Calculated properties

compound & symmetry & system & functional & remark & result \\
\hline
HfO2 & Pca21 & Ti on Hf's site next to Zr on Hf's site, charge -2, spin 1, about C1 symmetry, nucleus: O with 1 Zr at 2.03 Å, 1 Hf at 2.04 Å and 1 Ti at 2.15 Å, 2.15 Å from the atom with the most spin & r2SCAN on HSE06 geometries & the electron may be partly the host's own & spin-up minus spin-down electron count in the atom's Voronoi cell 0.030 electrons \\
4H-SiC & - & B_Si-Al_Si complex, 4H polytype, charge -1, spin 1/2, on the hexagonal site of Si and the quasi-cubic site of Si, about Cs symmetry, nucleus: Si with 4 C at 1.85 to 1.90 Å, 1.86 Å from the atom with the most spin, mean of 2 alike & HSE06 & - & spin-up minus spin-down electron count in the atom's Voronoi cell 0.007 electrons; site-projected net spin of s character (PAW sphere) -0.003 electrons; Np↑ − Np↓ in the atom's PAW sphere -0.007 electrons; integrated d spin density inside the atomic PAW sphere 0.010 electrons \\